Within DFT (r2SCAN), Au substituting for Pt (site 2 of 5) in V3FePt12 [P4/mmm] (4.17% Au) is found to have an electronic DOS in a window of about ±0.4 eV centered on the Fermi energy of 0.835 states/eV per atom, a spin polarization near the Fermi level of 32.48 %, a net spin magnetization integrated over the cell of 17.73 Bohr magnetons and a largest local spin magnetic moment μ_spin of 3.606 Bohr magnetons.
The N(C) defect in ZnMn2C [P63/mmc] (x_N = 25%) was studied in DFT (LDA), where its electronic DOS in a window of about ±0.4 eV centered on the Fermi energy equals 0.568 states/eV per atom, its spin polarization near the Fermi level equals -10.75 %, its net spin magnetization integrated over the cell equals 15.88 Bohr magnetons and its largest local spin magnetic moment μ_spin equals 2.182 Bohr magnetons.
The Ga(Al) defect (site 2 of 2) in Al3V12Ge [Pmmm] (sublattice concentration 1/6) was studied in r2SCAN+D3(BJ)-ATM, where its electronic DOS in a window of about ±0.4 eV centered on the Fermi energy equals 1.282 states/eV per atom.
Within hybrid DFT (HSE06), a neutral O interstitial in HfTi4MoN6 [C2/m] (36-atom cell) is found to have an electronic DOS in a window of about ±0.4 eV centered on the Fermi energy of 0.265 states/eV per atom.
The Mg(Bi) defect (5-fold site) in Bi2U [P4/nmm] (x_Mg = 25%) was studied in PBEsol+SOC (remark: not the ground state), where its electronic DOS in a window of about ±0.4 eV centered on the Fermi energy equals 2.133 states/eV per atom, its net spin magnetization integrated over the cell equals 4.809 Bohr magnetons, its largest local spin magnetic moment μ_spin equals 2.196 Bohr magnetons and its magnitude of the largest atomic orbital magnetic moment equals 3.568 Bohr magnetons.
Pt2NbMg [P4/mmm] was studied in vdW-DF3-opt2, where its electronic DOS in a window of about ±0.4 eV centered on the Fermi energy equals 0.432 states/eV per atom.
Within BEEF-vdW, TaNbIrAl3 [P63mc] is found to have an electronic DOS in a window of about ±0.4 eV centered on the Fermi energy of 0.558 states/eV per atom and an enthalpy of mixing ΔH_mix from the P63/mmc end members Ta2IrAl3 and Nb2IrAl3 of 1.491 meV atom⁻¹.
NiLaCa2Ba [P4/mmm] was studied in DFT (PBEsol), where its electronic DOS in a window of about ±0.4 eV centered on the Fermi energy equals 0.987 states/eV per atom.